Calculated properties

When the (100) surface of Pt4CuSn in C2/m (4.4 Å film) is calculated with r2SCAN meta-GGA, the surface energy per unit area is 1.38 J/m^2.
When a (010) slab of BaCaCdPAs in No. 36 (slab thickness = 8.6 Å) is calculated with r2SCAN meta-GGA, the surface energy per unit area is 0.75 J/m^2.
We ran r2SCAN meta-GGA on a (001) slab of Pb₄SSe₂Te in No. 12 (slab thickness = 7.1 Å) (remark: doubtful: the cell's symmetry or starting geometry may have kept it from a lower structure) and found that its surface energy per unit area is 0.61 J/m^2.
When a (001) slab of Ir₂Rh in No. 141 (slab thickness = 11.4 Å) is calculated with HSE06 hybrid DFT (remark: doubtful: it includes the strain energy of another functional's geometry), the surface energy per unit area is 3.02 J/m^2.
We ran optPBE-vdW on a (101̄1) slab of Rh₂Co₃ in No. 166 (slab thickness = 11.2 Å) (remark: doubtful: it includes the strain energy of another functional's geometry) and found that its surface energy per unit area is 2.31 J/m^2.
We ran HSE06 hybrid DFT on a (101) slab of Hf₂TiRh₃ in No. 123 (slab thickness = 8.8 Å) (remark: doubtful: it includes the strain energy of another functional's geometry) and found that its surface energy per unit area is 2.15 J/m^2.
We ran GGA-PBEsol on a (100) slab of LaNiRhSn₂ in No. 129 (slab thickness = 6.6 Å) and found that its surface energy per unit area is 1.32 J/m^2.
When the (100) surface of WCo2Ni in I-4m2 (3.5 Å film) is calculated with HSE06 hybrid DFT (remark: doubtful: it includes the strain energy of another functional's geometry), the surface energy per unit area is 2.32 J/m^2.
When a (112̄0) slab of CsPbBiCl₆ in No. 149 (slab thickness = 14.6 Å) is calculated with PBEsol+D3(BJ) (remark: doubtful: it includes the strain energy of another functional's geometry), the surface energy per unit area is 0.25 J/m^2.
We ran GGA-PBEsol on a (112̄0) slab of RuCo₃ in No. 187 (slab thickness = 6.4 Å) and found that its surface energy per unit area is 3.01 J/m^2.
When a (001) slab of LuLF in No. 88 (slab thickness = 10.5 Å) is calculated with r2SCAN+SOC, the surface energy per unit area is 0.82 J/m^2.
When a (112̄0) slab of In₃Cu₂Co₂Sb₃ in No. 156 (slab thickness = 6.2 Å) is calculated with r2SCAN meta-GGA (remark: doubtful: it includes the strain energy of another functional's geometry), the surface energy per unit area is 0.76 J/m^2.